Calculated properties

According to HSEsol, aktashite (Cu6Hg3As4S12) (-3% axial strain in the [0001] direction) has a calculated band-gap energy of 1.3 eV.

At the DFT-PBEsol level, HgZnSeTe (R3m) (remark: doubtful) shows an isotropic shear modulus μ (Hill approximation) of 15.14 GPa, an E_VRH of 41.14 GPa, a C11 of 66.83 GPa, a C12 of 38.26 GPa, a C13 of 34.87 GPa and a C33 of 88.17 GPa.

At the DFT-PBE level, TiSiO4 (I-4) shows an enthalpy of formation of -2.9 eV atom⁻¹.

According to DFT-PBE, CuAuGe2 (Pmn21) (lattice parameters set to IrAuGe2 values) has a calculated band-gap energy of 0.0 eV.

At the DFT-PBEsol level, In2Ga3PAs4 (R3m) shows a mean atomic volume of 24 Å³/atom.

According to DFT-PBE, NaMgNdHg (F-43m) (+1% uniaxial strain along [001]) (remark: not the ground state) has a mean density of states in a window of roughly ±0.2 eV centred on EF of 4.746 states/eV per atom, an average vF of 0.647 10⁵ m/s, an electron spin polarization in an energy window around EF of 79.20 % and a maximum atom-resolved spin moment of 3.482 μB.

At the PET-OMAD-S (machine-learned potential) level, Ga5As4Sb (I-4m2) shows a lowest optical phonon frequency at Γ (imaginary shown as negative) of 51.68 cm⁻¹.

According to PET-OMAD-S (machine-learned potential), stumpflite (PtSb) (+2% equibiaxial strain in (11-20), other strain components zero) has a lowest optical phonon frequency at Γ (imaginary shown as negative) of 42.56 cm⁻¹.

At the PBE+D3(BJ) level, W4SSe7 (Pm) (under +3.6% shear between [010] and [001]) shows an average nearest-neighbor distance of 2.501 Å, a shortest Se nearest-neighbour distance of 2.529 Å and a longest Se bond length in the first coordination shell of 2.543 Å.

According to PW91, TiTaSi4 (F222) has a mean density of states in a window of roughly ±0.2 eV centred on EF of 0.265 states/eV per atom.

At the DFT-PBE level, TaNbC2 (P-6) (+0.75% uniaxial strain along [0001]) shows an average transverse strain of -0.289 %.

At the LDA (VWN) level, FeB-type HfSi shows a mean density of states in a window of roughly ±0.2 eV centred on EF of 0.219 states/eV per atom.

At the DFT-PBE level, GeSnO4 (P21) shows an average electron effective mass of 0.45 m_e.

At the DFT-PBEsol level, BaSrTi2O6 (Imm2) (-1.5% (001) biaxial strain) shows a longest Ba bond length in the first coordination shell of 2.888 Å and a lattice strain perpendicular to the (001) planes of 0.954 %.

According to DFT-PBE, SnC (R3m) (remark: without LO-TO splitting) has a maximum zone-center phonon frequency (no LO-TO splitting) of 629 cm⁻¹.

According to GLLB-SC, Pb2AlBiO6 (Fm-3m) (at a pressure of 4 GPa) (remark: doubtful: the differences between the cells may be largely numerical noise or rounding) has a hole effective mass (harmonic mean over directions) of 0.737 m_e.

According to PET-OMat-S (machine-learned potential), VCo2Pb (Fm-3m) has a bulk modulus K of 143 GPa.

According to HSE06@PBE, W2SSe3 (P3m1) (+1.5% biaxial strain in the (0001) plane, other dimensions held) has a calculated band-gap energy of 1.2 eV.

According to HSE03, cubic Mo4GaSe8 (+1.6% (001) biaxial strain) has a maximum atom-resolved spin moment of 0.255 μB.

At the DFT-PBEsol level, Cs2GeCl6 (Fm-3m) (-1.5% biaxial strain in the (001) plane) shows a theoretical density of 3.500 g/cm3, an average nearest-neighbor distance of 2.589 Å, a shortest Cs nearest-neighbour distance of 3.565 Å, a longest Cs bond length in the first coordination shell of 3.613 Å and a lattice strain perpendicular to the (001) planes of 1.410 %. Experimentally, unstrained Cs2GeCl6 ((NH4)2PtCl6 type, Fm-3m) has a density of 3.45 g/cm³ (single crystal).

At the DFT-PBE level, CrFeCoSi (F-43m) (at a pressure of 10 GPa) shows a mean density of states in a window of roughly ±0.2 eV centred on EF of 0.865 states/eV per atom, an average vF of 1.699 10⁵ m/s, an electron spin polarization in an energy window around EF of 22.78 % and a maximum atom-resolved spin moment of 2.208 μB.

According to DFT-r2SCAN, HfZrGe2O8 (Cm) (lattice parameters set to HfZrTi2O8 values) has a calculated min. direct gap of 3.418 eV.

At the AM05+U level, Ba2CuTlO5 (Tl-1201) shows a calculated band-gap energy of 0.0 eV.

At the DFT-PBE level, In2As2AlP5 (R3m) shows a mean density of states in a window of roughly ±0.2 eV centred on EF of 0.136 states/eV per atom.

According to HSE06@PBE, corundum-type Mg4Ta2O9 (P-3c1) (+2.4% biaxial strain in the (11-20) plane, other dimensions held) has a calculated min. direct gap of 6.143 eV.

At the PET-OMAD-S (machine-learned potential) level, TiMoN (Imma) (+1% axial strain in the [010] direction) shows a ΔE vs. the undeformed cell of 1.165 meV atom⁻¹ and an applied uniaxial stress (σ > 0 for tension) of 3.146 GPa.

At the DFT-r2SCAN level, Mo3Ni (Pm-3m) shows a mean density of states in a window of roughly ±0.2 eV centred on EF of 0.781 states/eV per atom and an average vF of 5.391 10⁵ m/s.

At the GLLB-SC level, AlNbO4 (Imm2) (remark: doubtful) shows an average electron effective mass of 1.79 m_e.

According to DFT-r2SCAN, HfMoC (P31m) has a calculated band-gap energy of 0.0 eV.

At the GW (G0W0 from PBE) level, KI (P63/mmc) (at a pressure of 3 GPa) shows a calculated band-gap energy of 6.1 eV. Experimentally, KI (rocksalt, Fm-3m) at ambient pressure has a band gap of 6.0 eV.

At the DFT-PBE level, Bi2VAsO8 (I-4) (+1.6% equibiaxial strain in (110), other strain components zero) shows an average nearest-neighbor distance of 1.862 Å, a shortest V nearest-neighbour distance of 1.750 Å and a longest V bond length in the first coordination shell of 1.751 Å.

According to DFT-PBE, TaNb3CN3 (R3m) has a mean density of states in a window of roughly ±0.2 eV centred on EF of 0.420 states/eV per atom.